Calculated properties

Task: estimate the GGA-PBEsol result for Rh2Pt7 [#69] (remark: without LO-TO splitting).
Answer: top zone-centre optical mode 198 cm⁻¹

Task: estimate the OFR2 result for Ti2Ir2Co2CdGa [#115].
Answer: N(E) within ~0.2 eV of EF 0.401 states/eV per atom

Q: What does HSE06+D3 give for W2Mo2S2Te5Se [#8] (+1.5% (001) biaxial strain)?
A: The theoretical minimum direct band gap is 1.494 eV, the E_strain is 5.907 meV per atom and the mean in-plane stress (negative in compression) is 2.754 GPa.

Task: estimate the HSE result for InYAl2N4 [#156] (+3% biaxial strain parallel to (0001), zero out-of-plane strain).
Answer: theoretical minimum direct band gap 2.222 eV